First-principles data

Formula; Case; Functional; Remark; Principal ²⁹Si hyperfine value (smallest in size) [MHz]; Principal ²⁹Si hyperfine value (middle in size) [MHz]; Principal ²⁹Si hyperfine value (largest in size) [MHz]
diamond cubic silicon; boron-gallium pair (B_Si–Ga_Si), charge -1, spin 1/2, about C3v symmetry, nucleus: Si with 4 Si at 2.36 Å, 6.47 Å from the atom with the most spin, mean of 3 alike; HSE06 hybrid DFT; "probably depends on the cell's size; the isotropic part lacks core polarization"; -0.68; -0.70; -5.88